Crystal  Space group  Case  Functional  Computed VBM–CBM gap [eV]
lead zinc oxide (PbZnO2)  P4/nmm  biaxially strained by +2% in the (001) plane  PBEsol  0.28